According to r2SCAN+rVV10, the reaction Cl* + H* → HCl(g) (recombinative desorption) with one atom from each of two neighbouring top atoms that aren't dimerised (SiH-Cl and SiH-H) on otherwise hydrogen-terminated Si(001) 2x1 surface (2.36 nm² cell) (remark: this method missed its lab check on barriers; a lower path may exist) has a forward activation energy of 2.11 eV and a backward barrier from the adsorbed products of 1.30 eV.

According to rev-vdW-DF2//r2SCAN+rVV10, the etch step (*O)3Si(OH) + HF(g) → (*O)3SiF + H2O(g) (HF replacing OH, with a neighbouring group of the surface as the proton's relay) on OH-covered SiO<sub>2</sub> (101) surface (α-cristobalite model) with 4.9 (Si-O)3Si-OH groups per nm² (1.63 nm² cell) (remark: r2SCAN+rVV10 missed its lab check on barriers) has an activation barrier relative to the adsorbed state of 1.77 eV, a TS energy relative to separated reactants of 1.12 eV and a backward barrier from the adsorbed product state of 1.54 eV.

According to rev-vdW-DF2//r2SCAN+rVV10, the reaction N-MoCl4* + N2H4 → N-MoCl3(NHNH2)* + HCl (co-reactant's ligand exchange; following N-H* + MoCl5 → N-MoCl4* + HCl; the grafted Mo is bonded to one N of the surface; one surface proton has also moved) on (0001) surface of β-Si<sub>3</sub>N<sub>4</sub> covered by 6.0 NH<sub>2</sub> and 6.0 NH per nm² (1.50 nm² cell) (remark: r2SCAN+rVV10 missed its lab check on barriers; a lower path may exist; the saddle may be that of another motion) has an activation barrier relative to the adsorbed state of 1.10 eV, a transition state energy with respect to the isolated reactants of 0.18 eV, a reverse barrier relative to an intermediate state of 0.71 eV and an overall reaction barrier, maximum energy rise from any state to a subsequent state, including product desorption of 1.44 eV.

According to r2SCAN+rVV10, the reaction O-Hf(NEtMe)3* + H2O → O-Hf(NEtMe)2(OH)* + HNEtMe (co-reactant's ligand exchange; following O-H* + Hf(NEtMe)4 → O-Hf(NEtMe)3* + HNEtMe; the grafted Hf is bonded to two O and one OH of the surface) on hydroxylated monoclinic ZrO<sub>2</sub>(001) with 7.5×10¹⁴ cm⁻² bridging OH groups (1.07 nm² cell) (remark: this method missed its lab check on barriers; a higher saddle may lie on the way; the barrier may be largely the molecule's release from another site) has an activation barrier relative to the adsorbed state of 0.78 eV, a transition state energy with respect to the isolated reactants of -0.18 eV and a backward barrier from the adsorbed products of 1.14 eV.

At the r2SCAN+rVV10 level, the reaction O-H* + Hf(NMe2)4 → O-Hf(NMe2)3* + HNMe2 (first ligand exchange) on AlN(10-10) passivated with OH on Al and H on N, one on each top-layer atom (0.93 nm² cell) (remark: this method missed its lab check on barriers; no saddle was found; the barrier from the intact adsorbed state is unknown) shows a barrier height with respect to the start of the path of 0.00 eV and an overall reaction barrier, maximum energy rise from any state to a subsequent state, including product desorption of 1.18 eV.

At the HSE06-D3(BJ)//r2SCAN+rVV10 level, the reaction [C5H7O2]* + Mo(NtBu)2(NMe2)2 → NMe2* + [C5H7O2]Mo(NtBu)2(NMe2) (Mo(NtBu)2(NMe2)2 = bis(tert-butylimido)bis(dimethylamido)molybdenum) at a full inhibitor layer of acetylacetone (enol) (bound by Hacac + OH* → C5H7O2* + H2O; 3.6 per nm²) on amorphous Al<sub>2</sub>O<sub>3</sub> with 7.2 OH per 100 Å² of surface (1.11 nm² cell) (remark: not checked against measurements; a lower path may exist; crowded by its periodic images; from a constrained structure, not a true saddle; one patch of a glass that a learned potential made; the slab has a lower form) shows an activation energy from the adsorbed state of 6.57 eV.

According to HSE06-D3(BJ)//r2SCAN+rVV10, the reaction Mo(NMe2)4 → Mo(NMe2)3* + NMe2* (with one of the surface's OH2 pulled off it and onto the Mo in the product's settled form; Mo(NMe2)4 = tetrakis(dimethylamido)molybdenum) on amorphous Ta<sub>2</sub>O<sub>5</sub> with 4.7 OH per 100 Å² of surface (1.27 nm² cell) (remark: r2SCAN+rVV10 missed its lab check on barriers; from a constrained structure, not a true saddle; one patch of a glass that a learned potential made; the slab has a lower form) has an activation energy from the adsorbed state of 0.00 eV and a TS energy relative to separated reactants of -1.53 eV.

At the HSE06-D3(BJ)//r2SCAN+rVV10 with a CCSD(T) cluster correction level, the reaction GeH4(g) → GeH3* + H* (dissociative adsorption) at two bonded surface atoms (bare Ge and bare Ge) on otherwise H-covered Ge(110) (1.36 nm² cell) (remark: r2SCAN+rVV10 missed its lab check on barriers) shows an activation barrier relative to the adsorbed state of 0.94 eV, a transition state energy with respect to the isolated reactants of 0.60 eV, an energy barrier of the reverse step of 2.48 eV and an overall energy barrier (largest rise from any state to a later one) of 0.94 eV.

At the r2SCAN+rVV10 level, the reaction Mo(PhEt)2 → Mo(PhEt)* + PhEt* (Mo(PhEt)2 = bis(ethylbenzene)molybdenum) at a full inhibitor layer of butanal (bound by butanal → C4H7O* + ½ H2; 5.6 per nm²) on bare (100) face of TiN (1.78 nm² cell) (remark: not checked against measurements; a structure isn't fully relaxed; a surface atom is drawn up, over an unknown barrier; from a constrained structure, not a true saddle; its electronic state is in doubt; the inhibitors move aside, over an unknown barrier) shows an activation energy from the adsorbed state of 8.01 eV.

According to r2SCAN+rVV10, the reaction Si-O + HF → Si-F + H-O of one molecule with one Si-O bond in organosilicate glass (SiCOH) with CH3/Si = 1 (Si<sub>22</sub>C<sub>22</sub>O<sub>33</sub>H<sub>66</sub> model) (at the bond with the lowest transition state found) (remark: barely checked against measurements; the glass is a bond-switching model; probably about 0.2 eV too low, to judge by coupled cluster on molecules; a higher saddle may lie on the way) has a barrier height from the molecule's lowest-energy configuration adjacent to the bond of 1.11 eV.

At the rev-vdW-DF2//r2SCAN+rVV10 level, the reaction Mg (adatom) + Al (top layer) → Mg (top layer) + Al (adatom) (an adatom's exchange into the top layer) on bare AlN(11-20) (1.07 nm² cell) (remark: not checked against measurements) shows a forward activation energy of 1.58 eV and an energy barrier of the reverse step of 1.01 eV.

According to rev-vdW-DF2//r2SCAN+rVV10, the reaction Si2H6(g) → Si2H5* + H* (dissociative adsorption) at the two atoms of one dimer (bare Ge and bare Ge) on clean Si(001) 2×1 (2.36 nm² cell) (remark: r2SCAN+rVV10 missed its lab check on barriers) has an activation barrier relative to the adsorbed state of 0.63 eV, a transition state energy with respect to the isolated reactants of 0.05 eV, an energy barrier of the reverse step of 1.65 eV and an overall energy barrier (largest rise from any state to a later one) of 0.63 eV.

At the ωB97M-V//r2SCAN+rVV10 level, the ligand transfer F* + Ga(CH3)3 → CH3* + GaF(CH3)2, which hands CH3 to a top Hf atom (originally bonded to 5 F and 3 O) on surface-fluorinated monoclinic HfO<sub>2</sub>(-111) (F coverage: 18.3 atoms/nm²) (1.31 nm² cell) (remark: r2SCAN+rVV10 missed its lab check on barriers; a lower path may exist; the starting site has a lower form; the surface is metastable, as it has a lower form) shows an activation barrier relative to the adsorbed state of 0.71 eV, a TS energy relative to separated reactants of 0.10 eV, a backward barrier from the adsorbed product state of 0.08 eV and an overall activation energy with desorption included, taken as the largest climb from any state to a later one of 1.57 eV.

According to ωB97M-V//r2SCAN+rVV10, the ligand transfer F* + Si(CH3)4 → CH3* + SiF(CH3)3, which hands CH3 to a top Zn atom (originally bonded to 5 F) on (110) surface of ZnF<sub>2</sub> (1.65 nm² cell) (remark: r2SCAN+rVV10 missed its lab check on barriers) has an activation barrier relative to the adsorbed state of 1.75 eV, a TS energy relative to separated reactants of 0.84 eV, a backward barrier from the adsorbed product state of 1.33 eV and an overall activation energy with desorption included, taken as the largest climb from any state to a later one of 1.75 eV.

According to r2SCAN+rVV10, the etch step *Cu + *Cl → CuCl(g) (the Cu is an adatom, and takes Cl from the terrace) on Cu(111) with 1.1 Cl per nm² on its terrace (0.88 nm² cell) (remark: not checked against measurements; a higher saddle may lie on the way) has a barrier height of 0.14 eV, a backward barrier from the adsorbed product state of 0.20 eV and an overall activation energy with desorption included, taken as the largest climb from any state to a later one of 2.91 eV.

At the rev-vdW-DF2//r2SCAN+rVV10 level, the ligand transfer O* + SF4 → O-SF3* + F*, which hands F to a top Mo atom (originally bonded to 6 O) on pristine α-MoO<sub>3</sub>(010) (1.29 nm² cell) (remark: not checked against measurements; a lower path may exist; the slab may be too thin) shows an activation barrier relative to the adsorbed state of 0.67 eV, a TS energy relative to separated reactants of 0.44 eV, an E<sub>b</sub>,rev of 0.05 eV and an overall barrier (largest rise from any state to a later one) of 0.67 eV.

According to rev-vdW-DF2//r2SCAN+rVV10, the reaction C2H2(g) → C2H2* (addition to dangling bonds; one C atom bonds to each site) at an atom of a step's edge and a top atom bonded to it (bare C and bare Si) on otherwise H-terminated 4H-SiC(0001) with bilayer steps (2.62 nm² cell) (remark: r2SCAN+rVV10 missed its lab check on barriers) has an activation barrier relative to the adsorbed state of 0.05 eV, a transition state energy with respect to the isolated reactants of -0.49 eV and an energy barrier of the reverse step of 2.37 eV.

At the optB88-vdW//r2SCAN+rVV10 level, the reaction Mo(CO)6 → Mo(CO)5* + CO* on bare (111) face of platinum (1.07 nm² cell) (remark: r2SCAN+rVV10 missed its lab check on barriers; a lower, reacted state exists; its electronic state is in doubt) shows an activation energy from the adsorbed state of 0.09 eV.

According to optB88-vdW//r2SCAN+rVV10, the reaction RuCp2 → C10H9Ru* + H* (by C-H scission, and then H2O leaves to the gas, taking the surface's OH with it; RuCp2 = bis(cyclopentadienyl)ruthenium) on Cu<sub>2</sub>O(100) with 5.6 bridging OH/nm² (model of native copper oxide) (1.43 nm² cell) (remark: r2SCAN+rVV10 missed its lab check on barriers; a lower path may exist) has an activation energy from the adsorbed state of 1.58 eV and a TS energy relative to separated reactants of 0.72 eV.

At the r2SCAN+rVV10 level, the etch step *MoOF3 + *F → MoOF4(g) (the Mo is an adatom, and takes F from the terrace) on Mo(110) whose terrace holds 8.0 F atoms per nm² (1.12 nm² cell) (remark: not checked against measurements; a higher saddle may lie on the way; the reference surface isn't in its lowest form) shows a barrier height of 0.80 eV, a backward barrier from the adsorbed product state of 0.42 eV and an overall activation energy with desorption included, taken as the largest climb from any state to a later one of 4.11 eV.